Calculated properties

BaSrMnTe$_{3}$ (space group Pnma, orthorhombic) by r2SCAN+rVV10 → Mn–Te nearest-neighbor distance 2.69 Å, Sr–Te nearest-neighbor distance 3.41 Å, Ba–Te nearest-neighbor distance 3.43 Å
Sr6Bi3P (space group P21/c) by r2SCAN+rVV10 → calculated min. direct gap (incl. SOC) 0.52 eV
Sr$_{3}$YPt$_{8}$ (space group R3m, rhombohedral) by DFT-r2SCAN → mean atomic volume 20 A^3/atom
Fr$_{2}$KSmF$_{6}$ (space group Fm$\bar{3}$m, cubic) by DFT-HSE06 (remark: 4f levels left out) → calculated energy band gap 8.2 eV